{"compound": "(2×1) reconstruction of clean Si(001)", "system": "band of the antisymmetric deformation of GeH3 bonded to Ge (2 modes per cell) at the reacting site after the step GeH4(g) → GeH3* + H* (at neighbouring atoms of two dimers in one row (bare Ge and bare Ge)), cell area 2.4 nm²", "method": "r²SCAN+rVV10", "remark": "the product may have lower forms", "harmonic wavenumber (intensity-weighted mean) [cm-1]": 874, "harmonic wavenumber with D in place of H [cm-1]": 621}
{"compound": "amorphous In2O3", "system": "In atom (neighbours O at 2.05, 2.11, 2.16 and 2.28 Å; H at 1.88 Å; nearest metal In at 3.10 Å; 1.88 Å from the defect) at an O vacancy holding one H (charge +1; as H on metal; the missing O was bonded to 4 In; nearest metals In at 2.2 Å, In at 2.2 Å, In at 2.4 Å, In at 2.6 Å and In at 3.6 Å)", "method": "HSE06 on r²SCAN geometries", "remark": "such values missed their lab check, which had only other elements; a learned potential made the glass; includes a lasting rearrangement of the glass", "quadrupole coupling C_Q of ¹¹⁵In [MHz]": -209, "field-gradient asymmetry η": 0.46}
{"compound": "oxygen vacancy with incorporated chlorine near the interface between amorphous HfO2 and the amorphous InGa3Zn2O8 beneath it", "system": "z = 0.2 Å into amorphous HfO2, with z = 0 at interface 1", "method": "r2SCAN", "remark": "one site in one model; includes a wider rearrangement of the stack; a lower structure may be missing; not checked against measurements", "passivation reaction energy (negative if exothermic) exchanging atoms with Cl2 molecules (Fermi level at mid-gap of amorphous InGa3Zn2O8) [eV]": -0.09, "passivation reaction energy (negative if exothermic) from HCl, releasing 1/2 H2 (Fermi level at mid-gap of amorphous InGa3Zn2O8) [eV]": 0.88}
{"compound": "FE PbTiO3 (tetragonal, P4mm, (001) orientation) between the Ir-terminated faces of two IrAl(001) electrodes shorted together", "system": "abrupt interfaces, CsCl-type IrAl strained to match a single-domain, TiO2-terminated film of 17 cation planes", "method": "TASK on r²SCAN+rVV10 geometries", "remark": "the same calculation in r2SCAN+rVV10 missed its lab check; the electrode is strained by up to 8.3%; carriers spilled into the film in r2SCAN+rVV10, so barriers and fields reflect a pinned band edge, not the interface; includes any change in the interface's bonding", "change in the electron barrier on polarization switching (pointing away from the electrode minus toward it) [eV]": 1.10}
{"compound": "an isolated pair of neutral Al and Os atoms", "system": "lowest electronic state found, relative to the separate atoms", "method": "scalar-relativistic MP2", "remark": "not checked against measurements", "interaction energy (0.8 Å apart) [eV]": 286.1}
{"compound": "Mo(110) with Bi in a quarter of its top layer", "method": "r²SCAN+rVV10", "remark": "the added element's arrangement is assumed", "work function [eV]": 4.20}
{"compound": "amorphous Al2O3 with 7.2 OH groups/nm²", "system": "Mo atom (bonded to O and 4 Cl, and to O of the surface) of intact adsorbed MoOCl4, adsorption density 0.90 nm⁻²", "method": "r²SCAN ΔSCF on r²SCAN+rVV10 geometries", "remark": "not checked against measurements; one small patch, and a learned potential made the glass; the surface is metastable, as it has a lower form; less sure, as electrons probably drifted into a level that the hole pulls down; less sure for a transition metal in a compound", "core-level Mo 3d5/2 binding-energy shift (relative to Mo bonded to O and 4 Cl in gaseous MoOCl4) [eV]": -1.80, "final-state (screening) part of the Mo 3d5/2 shift (relative to Mo bonded to O and 4 Cl in gaseous MoOCl4) [eV]": -1.19}
{"compound": "the gas-phase dissociative electron attachment e⁻ + Ru(CO)2(PF3) → Ru(CO)2 + PF3⁻", "method": "r²SCAN-D4//ωB97X-D3(BJ)", "remark": "not checked against measurements", "thermochemical threshold energy at 0 K [eV]": 1.90}